First-principles data

pseudobrookite-type Ga<sub>2</sub>TiO<sub>5</sub> by r²SCAN → E<sub>f</sub> -2.51 eV atom⁻¹
Heusler Co<sub>2</sub>FeGe [No. 225], neutral missing Co atom by r²SCAN → change in total supercell magnetisation on introducing a vacancy -3 μB
cubic perovskite ThTaN<sub>3</sub> by r²SCAN+rVV10 → E<sub>f</sub> -1.56 eV atom⁻¹
Sc<sub>8</sub>ZrN<sub>6</sub> [No. 148] by LDA → mean specific surface energy of the Wulff polyhedron 1.57 J/m², equilibrium crystal shape (ECS) flatness 1.229, elongation of the Wulff polyhedron 1, formation energy of a 5-nanometer particle -1.691 eV atom⁻¹
Cd<sub>11</sub>Zn<sub>4</sub>PtTe<sub>16</sub> [No. 121] by HSE → calculated band gap 0.84 eV
(211) AcAlO<sub>3</sub> surface [No. 221] by r²SCAN+rVV10 → ionization energy 6.22 eV
Mg<sub>8</sub>Hg<sub>8</sub>Zn<sub>16</sub>TeSe<sub>31</sub> [No. 8] by HSEsol → E<sub>f</sub> -0.84 eV atom⁻¹
Zn<sub>5</sub>In<sub>2</sub>Te<sub>8</sub> [No. 119] by a search for surface states (r²SCAN+rVV10) (remark: may differ on a face or cut of like energy) → calculated extension of empty surface states into the gap from the conduction band edge 0.00 eV, calculated intrusion of filled surface bands into the bulk gap 0.00 eV, calculated part of the energy gap E<sub>g</sub> taken up by surface states 0.00 eV